Compound	Space group	Functional	Result
Ti3RuAl2	#123	HSE06	V/N 15.7 Å³ per atom
HfGaS	#129	PBEsol	calculated band gap 0.00 eV